crystal, space group, system, functional, net magnetization [Bohr magnetons per atom]
GdLa3O, "P4/mmm, #123", -, DFT-r2SCAN, 0.0
Ti5Co4Pt, "P4/mmm, #123", -, r2SCAN+rVV10, 0.3
GdCr2Ge2, "I4/mmm, #139", on the lattice of NpCr2Ge2, r2SCAN+SOC, 1.4
U3ReO12, Im-3m, -, DFT-PBEsol, 0.1